DFT (r2SCAN) gives a substitutional Al impurity at the Si site (Al_Si) in ZrCoSi (zirconium cobalt silicide) (Pnma) (1 in every 8 substituted) a density of states within about 0.4 eV of the Fermi level of 0.651 states/eV per atom.
hybrid DFT (HSE06) gives a neutral Ga antisite on the As site (Ga_As) (next to 4 Ga) in As3BGa3N (P1) (32-atom supercell) a density of states within about 0.4 eV of the Fermi level of 0.091 states/eV per atom.
r²SCAN+D3(BJ)-ATM gives a substitutional Zn impurity at the Al site (Zn_Al) (next to 12 Ti) in Ti8Al3 intermetallic (C2/m) (1 in every 9 substituted) a density of states within about 0.4 eV of the Fermi level of 0.967 states/eV per atom.
DFT (LDA) predicts that S substituting for N in Zr2InN (P63/mmc) (1 in 8) has a density of states within about 0.4 eV of the Fermi level of 0.424 states/eV per atom.
DFT (LDA) predicts that a substitutional Pb impurity at the Al site (Pb_Al) in L21-AlNi2Ti (1 in every 8 substituted) has a density of states within about 0.4 eV of the Fermi level of 0.753 states/eV per atom.
DFT (LDA) predicts that aluminium monotelluride (Fm-3m) has a density of states within about 0.4 eV of the Fermi level of 0.412 states/eV per atom.
DFT-PBEsol predicts that a substitutional Cu impurity at the Co site (Cu_Co) (site 3 of 3) in FeCo3B4 (iron cobalt boride) (Pm) (16.7% Cu doping) has a density of states within about 0.4 eV of the Fermi level of 0.419 states/eV per atom, a net spin moment of the cell of 0.000 μB and a largest spin moment on one atom of 0.000 μB.
hybrid DFT (HSE06) gives Si substituting for Al (site 3 of 4) in Ti2TaAl9 (P-1) (1 in 18) a density of states within about 0.4 eV of the Fermi level of 0.240 states/eV per atom.
DFT-PBEsol predicts that GeSi2Sn (R3m) has a density of states within about 0.4 eV of the Fermi level of 0.068 states/eV per atom.
HSE12 predicts that a substitutional In impurity at the Pd site (In_Pd) in Fe2RhPd intermetallic (P4/mmm) (1 in every 8 substituted) has a density of states within about 0.4 eV of the Fermi level of 0.301 states/eV per atom, a net spin moment of the cell of 0.001 μB and a largest spin moment on one atom of 3.592 μB.
hybrid DFT (HSE06) gives Ba2SrRuSb2O6 (P-3m1) a density of states within about 0.4 eV of the Fermi level of 0.220 states/eV per atom.
DFT-PBEsol predicts that a neutral Mg antisite on the Zn site (Mg_Zn) (14-fold site) in MgCu3Zn9 intermetallic (P-1) (26-atom supercell) has a density of states within about 0.4 eV of the Fermi level of 0.285 states/eV per atom.
DFT-PBEsol predicts that a neutral Rh antisite on the Pt site (Rh_Pt) in Rh2Pt intermetallic (Pnma) (24-atom supercell) has a density of states within about 0.4 eV of the Fermi level of 1.520 states/eV per atom.
DFT (r2SCAN) predicts that a neutral Ru antisite on the Zr site (Ru_Zr) (next to 6 Ni, 1 Ru, 5 V and 4 Zr) in Zr4V4RuNi3 intermetallic (Amm2) (36-atom supercell) has a density of states within about 0.4 eV of the Fermi level of 1.021 states/eV per atom.
hybrid DFT (HSE06) gives a neutral Ni antisite on the Pt site (Ni_Pt) in PtNi5Al6 intermetallic (P4/mmm) (48-atom supercell) a density of states within about 0.4 eV of the Fermi level of 0.288 states/eV per atom.
hybrid DFT (HSE06) predicts that Ba3Ge3PbSn2Sr3 (C2) has a density of states within about 0.4 eV of the Fermi level of 0.306 states/eV per atom.
DFT-PBEsol gives a neutral La vacancy defect (Vac_La) in La2Ir3NiP4 (lanthanum iridium nickel phosphide) (P-4m2) (40-atom supercell) a density of states within about 0.4 eV of the Fermi level of 0.548 states/eV per atom.
DFT-PBEsol predicts that a neutral Ge antisite on the Sn site (Ge_Sn) in AgAs4GeSn2 (I-42m) (32-atom supercell) has a density of states within about 0.4 eV of the Fermi level of 0.361 states/eV per atom.
OFR2 gives Nb substituting for Ti (next to 4 Bi and 8 Ti) in Ti7Bi (I4/mmm) (1 in 28) a density of states within about 0.4 eV of the Fermi level of 1.304 states/eV per atom.
vdW-DF-cx gives a neutral Fe vacancy in Ba2TiFeO6 (Fm-3m) (40-atom cell) a density of states within about 0.4 eV of the Fermi level of 0.329 states/eV per atom, a spin polarisation near the Fermi level of -11.55 %, a net spin moment of the cell of 7.458 μB and a largest spin moment on one atom of 2.175 μB.
hybrid DFT (HSE06) gives a neutral Ga vacancy defect (Vac_Ga) in BGaIn2Sb4 (Pmm2) (32-atom supercell) a density of states within about 0.4 eV of the Fermi level of 0.283 states/eV per atom.
DFT (r2SCAN) gives MgZr9In2 intermetallic (P4/mmm) a density of states within about 0.4 eV of the Fermi level of 0.904 states/eV per atom.
DFT-PBEsol predicts that a substitutional Pt impurity at the Au site (Pt_Au) in NiAu2 intermetallic (I4/mmm) (1 in every 18 substituted) has a density of states within about 0.4 eV of the Fermi level of 1.271 states/eV per atom and a largest spin moment on one atom of 0.096 μB.
HISS gives a neutral Ta vacancy defect (Vac_Ta) in K3ZrTa2O9 (potassium zirconium tantalum oxide) (P-3m1) (30-atom supercell) a density of states within about 0.4 eV of the Fermi level of 0.171 states/eV per atom.